2H-aluminum nitride, substitutional Be impurity at the Al site neighboring a substitutional C impurity at the N site (Be_Al–C_N), charge +1, spin 1/2, about Cs symmetry, nucleus: N with 4 Al at 1.85 to 1.91 Å, 3.16 Å from the atom with the most spin, mean of 2 alike by HSE06 (remark: this charge is never the stable one) -> isotropic ¹⁴N hyperfine coupling a 6.04 MHz, axial ¹⁴N hyperfine coupling b (A∥ = a + 2b) 2.06 MHz, quadrupole coupling eQVzz/h of ¹⁴N -0.37 MHz, field-gradient asymmetry η 0.70, net spin on the atom (in its Voronoi cell) 0.037 electrons, net s spin on the atom (in its PAW sphere) 0.003 electrons
wurtzite gallium(III) nitride (P6₃mc), substitutional Mn impurity at the Ga site neighboring a substitutional P impurity at the N site (Mn_Ga–P_N), charge +1, spin 3/2, about Cs symmetry, nucleus: N with 1 Mn at 1.89 Å and 3 Ga at 1.98 to 1.99 Å, 1.89 Å from the atom with the most spin by r²SCAN on HSE06 geometries (remark: in a test radical the isotropic part was over 25% off the all-electron value) -> isotropic ¹⁴N hyperfine coupling a -2.18 MHz, axial ¹⁴N hyperfine coupling b (A∥ = a + 2b) -1.97 MHz
h-BN (P63/mmc), Al on B's site next to Be on B's site, at the measured lattice, charge +1, spin 1, about C1 symmetry, nucleus: N with 2 B at 1.42 to 1.44 Å and 1 Al at 1.78 Å, 2.83 Å from the atom with the most spin by HSE06 -> isotropic ¹⁴N hyperfine coupling a 3.41 MHz, axial ¹⁴N hyperfine coupling b (A∥ = a + 2b) 5.27 MHz, quadrupole coupling eQVzz/h of ¹⁴N -2.01 MHz, field-gradient asymmetry η 0.89, net spin on the atom (in its Voronoi cell) 0.207 electrons, net s spin on the atom (in its PAW sphere) 0.005 electrons